Computed values

tetragonal YZrSb (P4/nmm) was studied in r2SCAN+rVV10 (remark: metallic, and in good metals electrons carry most of the heat), where its Wiedemann–Franz estimate of the electron thermal conductivity in r2SCAN at 300 K equals 17 W/(m K), its bulk/shear modulus ratio equals 2.01, its longitudinal sound velocity equals 4.74 km/s, its sound velocity v<sub>T</sub> (shear mode) equals 2.59 km/s, its v<sub>m</sub> equals 2.89 km/s, its Debye characteristic temperature equals 293 K and its minimum lattice thermal conductivity κ<sub>min</sub> equals 0.64 W/(m K).
monoclinic Sr<sub>3</sub>Zn<sub>2</sub>Si<sub>2</sub> (C2/m) was studied in r2SCAN, where its ρλ product along the least favorable axis equals 47.4 ×10⁻¹⁶ Ω m².
Within r2SCAN, VO2F (P31) is found to have a m<sub>e</sub>* in the ab plane of 3.8 m0 and a m<sub>e</sub>* along c of 11 m0.
MgSnVF6 (P-31c) was studied in r2SCAN+U, where its mean V spin moment together with the spin it induces in its surroundings equals 3 Bohr magnetons.
Within r2SCAN+rVV10, trigonal Na<sub>2</sub>HfBr<sub>6</sub> (P-31m) is found to have an energy offset between the first and second valence bands of 0.19 eV.
Within r2SCAN+rVV10, hexagonal CaAs (P-62m) is found to have an avg. Bader charge (Ca) of 1.42 e and an avg. Bader charge (As) of -1.42 e.
orthorhombic Rb<sub>5</sub>GeP<sub>3</sub> (Pnma) was studied in r2SCAN+rVV10, where its bulk/shear modulus ratio equals 2.03, its longitudinal sound velocity equals 3.17 km/s, its sound velocity v<sub>T</sub> (shear mode) equals 1.73 km/s, its v<sub>m</sub> equals 1.93 km/s, its Debye characteristic temperature equals 180 K and its minimum lattice thermal conductivity κ<sub>min</sub> equals 0.36 W/(m K).
Within r2SCAN+rVV10, C12H13Cl3O (P21) is found to have a calculated bandgap energy of 3.31 eV.
Within HSE06, Mn2IrO6 (Pnnm) is found to have a calculated E<sub>g</sub>^dir of 0.73 eV.
Within r2SCAN, tetragonal Ta<sub>4</sub>Rh<sub>5</sub>In (P4/mmm) is found to have an ε<sub>1</sub> at 633 nm of 3.9 and an imaginary part of the dielectric function at 633 nm of 28.
Within r2SCAN + spin-orbit coupling, monoclinic Cd<sub>3</sub>(C<sub>4</sub>O<sub>4</sub>)<sub>2</sub>(OH)<sub>2</sub> (C2/m) is found to have a VB spin splitting of 0.00 meV, a VB spin-splitting coefficient α of 0.00 eV Å, a conduction band spin-splitting energy of 0.00 meV and a CB spin-splitting coefficient α of 0.00 eV Å.
Within r2SCAN, orthorhombic Sc<sub>6</sub>Co<sub>2</sub>Sb (Immm) is found to have an occupation n_5p per Sb atom of 4.0 and a centre of gravity of the occupied Sb 5p states with respect to the Fermi energy of -3.75 eV.
C8H11N7O5 (P-1) was studied in r2SCAN+rVV10, where its hole effective mass along a direction 24° from [110] equals 20 m0.
monoclinic Y<sub>6</sub>AsP<sub>5</sub> (C2/m) was studied in r2SCAN, where its bulk modulus equals 88 GPa.
LiTlSrCl4 (P21/m) was studied in r2SCAN+rVV10, where its density-of-states mass of conduction electrons equals 1.8 m0, its conduction-band effective DOS at 300 K equals 6e+19 per cm³, its gap to the next-higher conduction band equals 0.00 eV, its hole effective mass m<sub>p</sub>* equals 1.7 m0, its effective hole mass for density of states calculations equals 2.7 m0 and its VB effective density of states at 300 K equals 1.1e+20 per cm³.
Within r2SCAN, monoclinic SrMgSi<sub>2</sub>O<sub>6</sub> (C2/c) is found to have a conduction-band effective mass of 0.49 m0.